{"formula": "tetragonal YOF", "sg": "P4/nmm", "case": "(103) surface", "xc": "r²SCAN", "surface energy [J/m²]": 1.04}